Calculated properties

According to RPBE, the (110) surface of TcMn2C [Pnma] has an adsorption energy of intact N<sub>2</sub> (RPBE) of -0.38 eV.
At the RPBE level, the (111) face of cubic Zr<sub>4</sub>Rh<sub>7</sub>Ge<sub>6</sub> [#229] shows an adsorption energy of intact N<sub>2</sub> (RPBE) of -0.34 eV.
At the RPBE level, the (0001) face of hexagonal WOs<sub>3</sub> [#194] shows an adsorption energy of intact N<sub>2</sub> (RPBE) of -0.29 eV.
At the RPBE level, the (11-20) face of rhombohedral Fe<sub>3</sub>Co<sub>3</sub>Si<sub>2</sub> [#160] shows an adsorption energy of intact N<sub>2</sub> (RPBE) of -0.36 eV.
According to RPBE, the (110) face of monoclinic TiMn<sub>3</sub> [#8] has an adsorption energy of intact N<sub>2</sub> (RPBE) of -1.95 eV.
At the RPBE level, the (101) face of tetragonal Ca<sub>4</sub>In<sub>2</sub>N [#141] shows an adsorption energy of intact N<sub>2</sub> (RPBE) of -0.22 eV.
According to RPBE, the (010) face of orthorhombic NbSi [#63] has an adsorption energy of intact N<sub>2</sub> (RPBE) of -0.63 eV.
According to RPBE, the (105) surface of Y5Sb4Se [Immm] has an adsorption energy of intact N<sub>2</sub> (RPBE) of -0.20 eV.
According to RPBE, the (110) face of tetragonal FeCo<sub>5</sub>Al<sub>4</sub> [#123] has an adsorption energy of intact N<sub>2</sub> (RPBE) of -0.52 eV.
According to RPBE, the (0001) surface of Na2MgSn [P63/mmc] has an adsorption energy of intact N<sub>2</sub> (RPBE) of -0.07 eV.
At the RPBE level, the (103) face of tetragonal Ru<sub>2</sub>Ir [#139] shows an adsorption energy of intact N<sub>2</sub> (RPBE) of -0.42 eV.